ordered Ca2Mg0.5Cd0.5PAs [#8] (-0.5% biaxial strain in the (001) plane) was studied in SCAN, where its calculated band gap equals 1.66 eV.

CaO2 [#205] was studied in r2SCAN+D4, where its calculated band gap equals 4.00 eV.

RbRuO3 [#166] (on the lattice of KRuO3) was studied in HSE06 hybrid DFT, where its calculated band gap equals 0.00 eV.

C16H4F10N4 [#2] was studied in HSE06+D3(BJ), where its calculated band gap equals 3.36 eV.